DFT results

Task: estimate the DFT-r2SCAN result for cubic Au in Fm-3m (remark: not checked against measurements).
Answer: ballistic conductance per cross-sectional area of the bulk crystal for [10-1] transport at 300 K 0.902 ×10¹⁵ S/m²

Q: What does rev-vdW-DF2//r²SCAN+rVV10 give for the reaction Ru(EtCp)2 → Ru(EtCp)* + EtCp* (Ru(EtCp)2 = bis(ethylcyclopentadienyl)ruthenium) at a full inhibitor layer of acetic acid (bound by AcOH → C2H3O2* + ½ H2; 7.4 per nm²) on clean (110) surface of tungsten (1.48 nm² cell) (remark: not checked against measurements; a surface atom is drawn up, over an unknown barrier; from a constrained structure, not a true saddle; its electronic state is in doubt; the inhibitors move aside, over an unknown barrier)?
A: The transition-state energy referenced to the reactants at infinite separation is 9.90 eV, the activation barrier from the adsorbed state is 10.41 eV and the ΔE‡ shift of the TS level by the inhibitor (inhibited − uninhibited, best site on each) is 12.79 eV.

Task: estimate the PBEsol + Boltzmann transport with a constant relaxation time result for RbIn4 in I4/mmm (r2SCAN structure) (remark: the same calculation in r2SCAN missed its lab check on Hall coefficients for a constant mean free path; a component's sign depends on the scattering that is assumed; so anisotropic that a polycrystal's value can lie far from the mean).
Answer: ordinary low-field Hall coefficient R_H for B ∥ a at 295 K (negative for electrons) 2.55 ×10⁻¹⁰ m³/C, weak-field ordinary Hall constant at 295 K for a c-axis field (positive if hole-like) 1.42 ×10⁻¹⁰ m³/C and ordinary R_H at 295 K (low-field limit, directional average, negative if electron-like) 2.17 ×10⁻¹⁰ m³/C

Q: What does DFT-HSE06 give for Ti on B's site in zinc-blende BP in F-43m (remark: less sure for a partly filled d or f shell; this method missed its lab check)?
A: The transition level ε(+/0) measured from the VBM is 1.18 eV and the transition level ε(+/0) measured down from the CBM is 0.78 eV.